First-principles data

[r2SCAN+rVV10] EtOH adsorbed on Si(100)-(2×1), with one OH and one H on each dimer, and every OH on the same side of the row, coverage 0.85 per nm², intact (remark: not checked against measurements): binding energy to the surface (negative if bound) = -0.81 eV
[ωB97M-V//r2SCAN+rVV10] HfCl4/β-Si3N4(0001) with 6.0 NH2 and 6.0 NH per nm², coverage 0.67 per nm², intact (remark: not checked against measurements): binding energy to the surface (negative if bound) = -1.43 eV
[RPBE-D3//r2SCAN+rVV10] HCOOH(ads) on Si0.5Ge0.5(100)-(2×1)-Cl, with two Cl per dimer, one on each atom, coverage 0.82 per nm², intact (remark: not checked against measurements; one random arrangement of the alloy): binding energy to the surface (negative if bound) = -0.25 eV
[RPBE//rev-vdW-DF2] adsorbed Ir(CH2CHCH2)(CO)3 on Ir(211) with preadsorbed H at 5.5 atoms/nm², 1.82 nm² cell (remark: the same calculation in rev-vdW-DF2 missed its lab check on clean surfaces; an adsorbed state may be short-lived; only a state on top of the layer, and a chemisorbed one may have been missed; it may split as it lands): ΔE_ads (negative for stable adsorption) = 0.31 eV